{"compound": "amorphous InGaZnO4", "system": "In atom (neighbours O at 2.06, 2.10, 2.18, 2.21 and 2.24 Å; nearest metal Ga at 3.13 Å; 5.1 Å from the defect) at an O vacancy holding two H (charge +1; as one H on metal and a hydroxyl; the missing O was bonded to 1 In and 2 Ga; nearest metals Ga at 2.0 Å, Ga at 2.2 Å, In at 2.3 Å, Zn at 2.9 Å and Zn at 3.0 Å)", "method": "LAK on r2SCAN geometries", "remark": "not checked against measurements; a learned potential made the glass; it may ionize in a larger cell; the isotropic part lacks core polarization; this form is never the stable one in HSE06", "isotropic ¹¹⁵In hyperfine coupling [MHz]": 243, "principal ¹¹⁵In hyperfine value (smallest in size) [MHz]": 240, "principal ¹¹⁵In hyperfine value (middle in size) [MHz]": 240, "principal ¹¹⁵In hyperfine value (largest in size) [MHz]": 249}
{"compound": "amorphous phase of In-Ga-Zn-O with 2:3:1 cation stoichiometry", "system": "In atom (neighbours O at 2.10, 2.15, 2.20, 2.21, 2.21 and 2.31 Å; nearest metal Ga at 2.88 Å; 4.53 Å from the defect) at an O vacancy (charge +1; the missing O was bonded to 2 In and 1 Ga; nearest metals Ga at 1.6 Å, In at 2.5 Å, In at 2.6 Å, Zn at 2.9 Å and Ga at 2.9 Å)", "method": "HSE06 on r2SCAN geometries", "remark": "not checked against measurements; a learned potential made the glass; this method's Ga and In couplings were 30 to 70% too small in two measured radicals; the isotropic part lacks core polarization; this form is never the stable one in HSE06", "isotropic ¹¹⁵In hyperfine coupling [MHz]": 76.4, "principal ¹¹⁵In hyperfine value (smallest in size) [MHz]": 74.6, "principal ¹¹⁵In hyperfine value (middle in size) [MHz]": 74.8, "principal ¹¹⁵In hyperfine value (largest in size) [MHz]": 79.8}
{"compound": "amorphous In-Ga oxide (In:Ga = 3:1)", "system": "In atom (neighbours O at 2.09, 2.17, 2.18, 2.22, 2.23 and 2.30 Å; nearest metal In at 3.22 Å; 7.03 Å from the defect) at an O vacancy holding one H (charge 0; as H on metal; the missing O was bonded to 2 In and 2 Ga; nearest metals Ga at 2.0 Å, In at 2.3 Å, Ga at 2.4 Å, In at 2.4 Å and Ga at 3.4 Å)", "method": "r²SCAN", "remark": "not checked against measurements; a learned potential made the glass; it may ionize in a larger cell; this method's Ga and In couplings were 30 to 70% too small in two measured radicals; the isotropic part lacks core polarization; this form is never the stable one in HSE06", "isotropic ¹¹⁵In hyperfine coupling [MHz]": 65.2, "principal ¹¹⁵In hyperfine value (smallest in size) [MHz]": 64.7, "principal ¹¹⁵In hyperfine value (middle in size) [MHz]": 64.9, "principal ¹¹⁵In hyperfine value (largest in size) [MHz]": 66.0}
{"compound": "amorphous In-Ga-Zn oxide (In:Ga:Zn = 1:3:2)", "system": "In atom (neighbours O at 2.05, 2.07, 2.14, 2.15 and 2.40 Å; nearest metal In at 3.35 Å; 4.3 Å from the defect) at an O vacancy (charge +1; the missing O was bonded to 2 Ga and 1 Zn; nearest metals Ga at 1.7 Å, Ga at 1.8 Å, Zn at 2.0 Å, Ga at 2.7 Å and Zn at 3.4 Å)", "method": "LAK on r2SCAN geometries", "remark": "not checked against measurements; a learned potential made the glass; the isotropic part lacks core polarization; this form is never the stable one in HSE06", "isotropic ¹¹⁵In hyperfine coupling [MHz]": 38.5, "principal ¹¹⁵In hyperfine value (smallest in size) [MHz]": 37.2, "principal ¹¹⁵In hyperfine value (middle in size) [MHz]": 37.5, "principal ¹¹⁵In hyperfine value (largest in size) [MHz]": 40.8}